First-principles data

hybrid DFT (HSE06) gives a Si vacancy with added 2 H near the interface of HfO2/SiO2 on Si(001) (3.0 Å into the Si from interface 1, the upper (001) face of Si against SiO2) (remark: one site in one model) a net spin magnetic moment in charge state -1 of 1 Bohr magnetons and a peak single-atom spin from Hirshfeld population analysis, on Si, in the -1 charge state of 0.28 Bohr magnetons.
hybrid DFT (HSE06) gives the N_O centre near the interface of Al2O3-capped GaN(0001) (2.7 Å into the amorphous Al2O3 from interface 1, the Ga face, (0001), of GaN against Al2O3, at a site bonded to 3 Al) (remark: one site in one model) a net spin magnetic moment in charge state +1 of 0.00 Bohr magnetons, a shortest bond length of the N atom, to O, charge state +1 of 1.473 Å and an IAO partial charge on N (charge state +1) of -0.66 e.
hybrid DFT (HSE06) predicts that interstitial H near the SiO2/Si0.75Ge0.25(110) interface, with the Si0.75Ge0.25 strained to Si (0.4 Å into the amorphous SiO2 from interface 1, bonded to 1 Si at charge +1, bonded to 1 Si at charge -1) (remark: one site in one model) has a net spin magnetic moment in charge state +1 of 0.00 Bohr magnetons, a shortest bond length of the H atom, to Si, charge state +1 of 1.473 Å and an IAO partial charge on H (charge state +1) of -0.09 e.
hybrid DFT (HSE06) gives an O vacancy near the interface of SiO2 on relaxed Si0.5Ge0.5(001) (3.1 Å into the amorphous SiO2 from interface 1, at a site bonded to 2 Si) (remark: one site in one model) a net spin magnetic moment in charge state +2 of 0.00 Bohr magnetons and a shortest distance between Si atoms on opposite sides of the vacancy, charge state +2 of 4.82 Å.